Computed values

At the r²SCAN level, MnAg (Pm3̄m, no. 221) (using the CdAg cell parameters) shows a net spin moment of 2.22 Bohr magnetons per atom.

At the WC level, TiCrNb₂N₄ (P3m1, no. 156) (pressure: 2.5 GPa) shows a net spin moment of 0.25 Bohr magnetons per atom.

At the GGA-PBE level, CoCdSn₄ (I4/mcm, no. 140) shows a net spin moment of 0.06 Bohr magnetons per atom.

At the GGA-PBE level, AlCo (P4/nmm, no. 129) shows a net spin moment of 0.55 Bohr magnetons per atom.

According to r²SCAN, MnPBr (Pca21) (spins alternating (001) planes) has a net spin moment of 0.00 Bohr magnetons per atom.

At the GGA-PBEsol level, Cr₃Hf₂ZrN₆ (Amm2, no. 38) (pressure: 8 GPa) shows a net spin moment of 0.62 Bohr magnetons per atom.

According to GGA-PBE, LaNi2Cd4 (P42/mnm) has a net spin moment of 0.00 Bohr magnetons per atom.

At the GGA-PBEsol level, LaMnZn₂ (P4/mmm, no. 123) (ε_biax = -2.25% in the (001) plane) shows a net spin moment of 0.82 Bohr magnetons per atom.

At the r²SCAN+rVV10 level, BaMnSb₂ (I4/mmm, no. 139) shows a net spin moment of 0.00 Bohr magnetons per atom.

According to PBE+D3(BJ), VPt3Te8 (P2/m) has a net spin moment of 0.17 Bohr magnetons per atom.

At the GGA-PBEsol level, VNb₂TaO₈ (Pm, no. 6) (+4.5% [010]/[100] shear strain) shows a net spin moment of 0.21 Bohr magnetons per atom.

According to rev-vdW-DF2, NiPSe3 (R3) (+1.5% biaxial strain in the (0001) plane) has a net spin moment of 0.00 Bohr magnetons per atom.

According to r²SCAN+D3(BJ)-ATM, CuScAsCl (R3m) has a net spin moment of 0.16 Bohr magnetons per atom.

According to PBE+SOC, NbV (Pm3̄m, no. 221) (using the NbW cell parameters) (remark: doubtful) has a net spin moment of 0.00 Bohr magnetons per atom.

According to GGA-PBE, TaVC₂ (P3m1, no. 156) has a net spin moment of 0.06 Bohr magnetons per atom.

At the GGA-PBEsol level, Co2PtNi (Pmmm) shows a net spin moment of 1.18 Bohr magnetons per atom.

At the HSE level, MoReTe₄ (P6̄m2, no. 187) (pressure: 3 GPa) shows a net spin moment of 0.17 Bohr magnetons per atom.

According to DFT-LDA, MnBi₂Te₄ (R3̄m, no. 166) (ε_biax = -1.5% in the (0001) plane) has a net spin moment of 0.71 Bohr magnetons per atom.

At the revTPSS level, FeCo₂CSn (P4/mmm, no. 123) (+3.38% [001]/[110] shear strain) shows a net spin moment of 0.55 Bohr magnetons per atom.

According to GGA-PBE, Sr₂RuSnO₆ (I4/m, no. 87) (uniaxially strained by +1.6% along [001]) has a net spin moment of 0.20 Bohr magnetons per atom.

At the HSE level, MnS (P63/mmc) shows a net spin moment of 0.00 Bohr magnetons per atom.

According to GGA-PBE, V₄Co₇Ge₆ (Im3̄m, no. 229) has a net spin moment of 0.31 Bohr magnetons per atom.

According to revPBE, a two-dimensional structure of Mn₂SbPSe₆ has a net spin moment of 0.80 Bohr magnetons per atom.

According to GGA-PBEsol, Sc₂BiFeO₆ (R3, no. 146) (+4.5% equibiaxial strain in (112̄0), other strain components zero) has a net spin moment of 0.50 Bohr magnetons per atom.

At the GGA-PBEsol level, CoNi (R-3m) shows a net spin moment of 1.11 Bohr magnetons per atom. Experiment gives CoNi (Fm-3m) a saturation moment per atom of 1.2 μB (extrapolated to 0 K and infinite field, magnetic induction).

At the GGA-PBE level, TiWAg₂S₄ (P3m1, no. 156) (pressure: 1 GPa) shows a net spin moment of 0.05 Bohr magnetons per atom.

At the GGA-PBE level, Y5Co5Ga (Cmcm) shows a net spin moment of 0.00 Bohr magnetons per atom.

According to MS2, La₂FeAlO₆ (I4/m, no. 87) has a net spin moment of 0.10 Bohr magnetons per atom.

According to DFT-LDA, CsMnP (P4/nmm, no. 129) (AFM, alternating (110) planes) has a net spin moment of 0.00 Bohr magnetons per atom.

According to revTPSS, CoNiCu2 (Imm2) (+3% uniaxial strain along [001]) has a net spin moment of 0.53 Bohr magnetons per atom.

At the rev-vdW-DF2 level, CrPtTe₄ (P2/m, no. 10) shows a net spin moment of 0.45 Bohr magnetons per atom.

According to r²SCAN, TiHf₂NbO₈ (C2/m, no. 12) has a net spin moment of 0.08 Bohr magnetons per atom.